According to DD-PBE0 on HSE06 geometries, a defect pair of Ga-site B and interstitial Ga in wurtzite gallium mononitride [P6_3mc, No. 186] (charge 0, spin 1/2, about Cs symmetry, nucleus: Ga with 4 N at 1.97 to 2.01 Å, 2.5 Å from the atom with the most spin) (remark: the isotropic part lacks core polarization) has an A_iso(⁶⁹Ga) of 33.0 MHz and a dipolar hyperfine coupling T(⁶⁹Ga) (A∥ = A_iso + 2T) of 4.75 MHz.

At the r2SCAN+rVV10 level, the band of the Ga-O stretch of O bonded to Ga and W (one mode per cell) at the reacting site after the step O-H* + WF6 → O-WF5* + HF on amorphous InGaZnO4 with 6.9 OH per nm² (1.2 nm² cell) (remark: such values missed their lab check in r2SCAN+rVV10; one small patch, and a learned potential made the glass; the product may have lower forms; less sure, as it couples to atoms that were held) shows an ω_harm of 457 cm^-1.